First-principles data

Ca migration along the Σ5 (310)[001] symmetric tilt grain boundary in fcc Rh by RPBE (remark: the same calculation in r2SCAN missed its lab check) → migration energy of the Ca–vacancy pair on Rh sites along [001] 2.30 eV, migration energy of the Ca–vacancy pair on Rh sites along [1-30] 2.52 eV, diffusion barrier of the Ca interstitial or interstitialcy along [001] 1.87 eV, diffusion barrier of the Ca interstitial or interstitialcy along [1-30] 2.16 eV